| compound | symmetry | system | method | magnetic moment [μB per atom] |
|---|---|---|---|---|
| CrCo intermetallic | - | slab model of the (110) surface, approximately 9 Å thick, {100} in cubic notation, with niobium replacing the outermost chromium | GGA-PBEsol | 0.07 |
| MnBi2Se2Te2 | R3m | - | PBE+D3(BJ) | 0.71 |